monoclinic VHf$_{5}$C$_{6}$ (space group C2/m) by LAK => volume 12 Å³ per atom